First-principles data

Q: What does HISS give for Ti5VC2N4 (space group Cm)?
A: The electronic DOS in a window of about ±0.4 eV centered on the Fermi energy is 0.245 states/eV per atom.

Task: estimate the PBEsol result for monoclinic KCaBrI2 (space group P2_1/m).
Answer: harmonic average of the effective mass of holes over crystal directions 1.383 m₀, G_H 3.50 GPa, VRH Young's modulus 9.09 GPa, Voigt-Reuss-Hill Poisson ratio ν_VRH 0.299 and v_L (polycrystal) 1.887 km/s

Q: What does PBEsol give for the Fe_Ni defect in monoclinic Co2NiB (space group C2) (sublattice concentration 1/8)?
A: The substitution energy E_sub is -0.04 eV.

Q: What does HSE06 give for B substituting for Si (site 5 of 5) in SnSi5N8 (space group Pm) (1 in 10)?
A: The calculated largest gap near E_F is 2.720 eV, the calculated HOMO-LUMO energy gap ΔE_HL is 1.100 eV, the net spin magnetic moment per cell is 1 Bohr magnetons and the highest spin moment of any atom is 0.548 Bohr magnetons.

Task: estimate the HSE06 result for La3Ag2NiSn3 (space group P-62m).
Answer: formation energy from the elements -0.62 eV/atom

Q: What does HSE06 give for a (100) slab of orthorhombic BaSr2RhO5 (space group Immm) (7.6 Å thick film)?
A: The highest spin moment of any atom is 0.605 Bohr magnetons.

Task: estimate the r2SCAN result for orthorhombic Na2ZnGe2Se6 (space group Fmmm).
Answer: a 11.12 Å, b 11.12 Å and cell parameter along the c axis 18.85 Å

Q: What does r2SCAN give for the (100) surface of Ag2In3 (space group P4/mbm) (3.7 Å film)?
A: The surface formation energy is 0.61 J m⁻².

Q: What does HSE06 give for the O_i[0] defect in orthorhombic La5SnGe2 (space group Fmmm) (32-atom simulation cell)?
A: The electronic DOS in a window of about ±0.4 eV centered on the Fermi energy is 0.753 states/eV per atom.

Task: estimate the PET-OMat-S (machine-learned potential) result for HfZrAsP (space group R3m).
Answer: formation energy from the elements -1.22 eV/atom

Task: estimate the r2SCAN+SOC result for a neutral Ni vacancy in Ni2Sn3 (space group P63/mmc) (30-atom cell).
Answer: electronic DOS in a window of about ±0.4 eV centered on the Fermi energy 0.348 states/eV per atom

Task: estimate the revTPSS result for K2ThAu2Te4 (space group C2/m) (remark: doubtful: it includes the strain energy of another functional's geometry).
Answer: formation energy from the elements -0.85 eV/atom

Task: estimate the PBEsol result for tetragonal TiTa2NbC4 (space group I-4m2).
Answer: minimum optical phonon frequency ω_min at the Γ point (imaginary modes negative) 153.7 cm^-1

Task: estimate the vdW-DF-cx result for a two-dimensional crystal of monoclinic Pb2ZnO2Cl2 (space group C2/m) (thickness of 2 layers).
Answer: electron affinity (EA) 2.80 eV

Q: What does r2SCAN give for monoclinic Sn5Se7 (space group C2/m)?
A: The formation energy from the elements is -0.41 eV/atom.

Q: What does GAM give for a neutral Y vacancy in Ca3Y (space group P4/nmm) (32-atom cell)?
A: The electronic DOS in a window of about ±0.4 eV centered on the Fermi energy is 1.302 states/eV per atom.